[r2SCAN+rVV10] ZnBe2S3 (C2): net spin moment = 0.00 μB per atom
[r2SCAN] ScGaHfO5 (Pnnm, no. 58): net spin moment = 0.00 μB per atom
[r2SCAN] Sr2Fe3PoO6 (I-42m): net spin moment = 0.00 μB per atom
[r2SCAN+rVV10] La2ZnRhSe6 (P21/c): net spin moment = 0.00 μB per atom
[r2SCAN] Ag2PdAl (I4/mmm, no. 139): net spin moment = 0.00 μB per atom
[r2SCAN+rVV10] Na3In3Sn5 (P-43m, no. 215): net spin moment = 0.00 μB per atom
[r2SCAN+rVV10] Ho2CrO2S4 (P21/m, no. 11) (remark: 4f moments left out; the magnetic order is undecided): net spin moment = 0.33 μB per atom
[r2SCAN] alpha-Mg2P2O7 (P21/c): net spin moment = 0.00 μB per atom
[r2SCAN+rVV10] MgZnPt2S4 (P-4m2): net spin moment = 0.00 μB per atom
[r2SCAN+rVV10] HfSn3O5 (Pca21, no. 29): net spin moment = 0.00 μB per atom
[r2SCAN] UReO6 (P-3, no. 147): net spin moment = 0.00 μB per atom
[r2SCAN] TmFePd6 (Fm-3m, no. 225) (remark: 4f moments left out): net spin moment = 0.53 μB per atom
[r2SCAN+U] BaNi2SiO6 (P-6m2, no. 187) (remark: the magnetic order is undecided): net spin moment = 0.00 μB per atom
[r2SCAN] PmScSiO5 (Pbca, no. 61) (remark: 4f moments left out): net spin moment = 0.00 μB per atom
[r2SCAN] YScMnNiIr (Pmn21, no. 31): net spin moment = 0.00 μB per atom
[r2SCAN] Sr3CoNbN4 (C2/c) (remark: the magnetic order is undecided): net spin moment = 0.22 μB per atom
[r2SCAN] AgTiVO5 (C2/m, no. 12): net spin moment = 0.00 μB per atom
[r2SCAN+rVV10] VSb2Se7 (P-1, no. 2) (remark: the magnetic order is undecided): net spin moment = 0.20 μB per atom
[r2SCAN+rVV10] Ga2Sn2O3 (P-3, no. 147) (remark: the magnetic order is undecided): net spin moment = 0.02 μB per atom
[r2SCAN+rVV10] AgCo2InTe6 (P21/c, no. 14): net spin moment = 0.00 μB per atom
[r2SCAN+U] CrNbO4 (I41md, no. 109): net spin moment = 0.00 μB per atom
[r2SCAN] Ti2RuO (P4/mmm, no. 123): net spin moment = 0.00 μB per atom
[r2SCAN] Na4Mn2Sc3RhO10 (Cm): net spin moment = 0.00 μB per atom
[r2SCAN+D4] CdGaBiSe (P3m1, no. 156): net spin moment = 0.00 μB per atom
[r2SCAN+rVV10] Cr2RuSb6 (Pnnm, no. 58): net spin moment = 0.00 μB per atom
[r2SCAN+U] KCoO2 (Pna21): net spin moment = 0.00 μB per atom
[PBEsol] Ba4TiTa3O12 (P4/mmm, no. 123): net spin moment = 0.00 μB per atom
[r2SCAN+U+rVV10] CoSbO3 (P21/c): net spin moment = 0.00 μB per atom
[r2SCAN] FeIrPd2 (P4/mmm, no. 123): net spin moment = 0.00 μB per atom
[r2SCAN] TaNbSi2N6 (P21/c, no. 14): net spin moment = 0.00 μB per atom
[r2SCAN] CsBiMoSe5 (P4/nmm, no. 129): net spin moment = 0.00 μB per atom
[r2SCAN] Al2Si (Cmcm, no. 63): net spin moment = 0.00 μB per atom